Simulation summary

According to r2SCAN+rVV10 with PBEsol's Born charges and ε∞, perovskite BaZrO3 with 1 Sc for Zr and 1 Nb for Zr in 8 formula units (lowest arrangement found, stress-free, space group C2/m, pseudocubic axes a ≤ b ≤ c, single domain at 0 K and fixed strain) (remark: this method missed its lab check; its symmetry isn't settled) has an average static permittivity ⟨εs⟩ of 62.5, a static εr (E ∥ a) of 68.9, a total (electronic + ionic) dielectric constant along b of 68.9 and a c-axis static dielectric constant of 49.7.

According to RPBE, O diffusion along the coincidence interface of Ir(111) with bcc Ta(110) (6:5 lattice match, 19.5° rotation, strains of 0.8% and -1.3% in Ta) (remark: the same calculation in r2SCAN missed its lab check; an idealized interface; the defect probably lies lower away from the interface) has an Em of interstitial O along [-101] of 0.05 eV and an Em of interstitial O along [1-21] of 3.43 eV.

According to RPBE on r2SCAN+rVV10 geometries, a shorted capacitor of polar (Pca21) Hf0.5Zr0.5O2 (001) on Ti-ended TiN(111) and under Au(111) (8 cation planes thick, ordered alloy, rock-salt TiN and fcc Au strained to fit the film, abrupt single-domain model, polarization counted from cubic fluorite, polarized away from the top interface) (remark: the same calculation in HSE06 missed its lab check; the film became distorted at an interface) has an electron barrier height for polarization directed away from the interface of 2.16 eV, an EC − EF at the interface that the polarisation points towards of 0.31 eV, a Schottky barrier for holes ΦBp (P away from the contact) of 2.02 eV and a p-type Schottky barrier with polarisation pointing towards the interface of 3.86 eV.

According to r2SCAN on r2SCAN+rVV10 geometries, a free-standing HfO₂ slab (parent phase: polar orthorhombic Pca21, orientation: (101), cation layers: 6) ([001] polar axis, 1×2 in-plane supercell, 1 extra O²⁻ on the positive surface and 1 missing from the negative surface per 73 Å²) (remark: not checked against measurements; the bare film is only metastable) has an energy change ΔE on adding charges to the faces of the bare film, per pair (negative if exothermic) of -1.858 eV.

According to PBEsol on HSE06 geometries, the Be-C pair (Be(B)–C(B)) in h-BN (at the measured lattice, charge -1, spin 1/2, about Cs symmetry, nucleus: N with 1 C at 1.36 Å, 1 B at 1.41 Å and 1 Be at 1.56 Å, 1.36 Å from the atom with the most spin) has an a_iso(¹⁴N) of -5.21 MHz, a nitrogen-14 anisotropic hyperfine parameter (A∥ − a)/2 of 1.68 MHz, a ¹⁴N nuclear quadrupole coupling constant of -2.74 MHz and an integrated spin magnetization in the atom's Voronoi volume of 0.042 electrons.

According to HSE06 on r2SCAN geometries, CdTe (F-43m) with Sb on 6.25% of the Te sites (9.0×10²⁰ cm⁻³) (periodic array of neutral dopants, at the undoped r2SCAN+rVV10 lattice, no spin-orbit coupling) (remark: not checked against measurements) has a mean energy of the second-lowest Sb p level in the valence band (above the valence band edge) of -0.310 eV, a bottom of the second-lowest Sb p level in the valence band (above the valence band edge) of -0.330 eV, a top of the second-lowest Sb p level in the valence band (above the valence band edge) of -0.260 eV, a filling of the second-lowest Sb p level in the valence band of 77 % and a share on Sb of the second-lowest Sb p level in the valence band of 26 %.

According to RPBE + harmonic transition-state theory on rescaled r2SCAN geometries and vibrations, an extra F atom in amorphous Ti47N33O20 (mean over cells, no tunneling) (remark: not checked against measurements; a site's energy may be too low, if the glass itself settled; a most stable site has a host atom moved to another place, and a lower one may have been missed; the glass itself settled at a site, which makes this unsure; the glass itself settled at a saddle, which makes this unsure; a cell of the glass isn't fully settled; the settled glass's own saddles weren't calculated, which makes the barrier unsure; for H in metallic glasses such barriers are mostly above the measured ones; a learned potential made the glass; may be off by several orders of magnitude) has a base-10 logarithm of the diffusivity in m²/s at 25 °C of -48.4, a base-10 logarithm of the diffusivity in m²/s at 100 °C of -40.1 and a base-10 logarithm of the diffusivity in m²/s at 400 °C of -25.3.

According to r²SCAN, an O atom (bonded to 2 In and 2 Zn; 3.83 Å from the defect) at an O vacancy (charge +2; the missing O was bonded to 2 In and 2 Zn; nearest metals In at 2.2 Å, Zn at 2.2 Å, In at 2.3 Å, Zn at 2.8 Å and Zn at 3.4 Å) in indium zinc oxide (amorphous, 1 In per 2 Zn) (remark: such values missed their lab check; a learned potential made the glass) has a ¹⁷O quadrupolar coupling constant C_Q of 1.59 MHz and a η (EFG) of 0.70.